Calculated properties

- Na2SnBrI3 [I4mm, #107], under an applied pressure of 6 GPa: r2SCANh theoretical electronic band gap 0.78 eV